First-principles data

Li2CdI4 (P-42m), +2.4% biaxial strain in the (001) plane | r2SCAN | volume per atom: 37.8 Å^3/atom
trigonal AlHfSi (P3_212) | PET-OMat-S (machine-learned potential) (remark: doubtful: the cell is unstable against strain in DFT) | c11: 157.1 GPa | c12: 77.44 GPa | c13: 72.63 GPa | c33: 203.9 GPa | c44: -12.19 GPa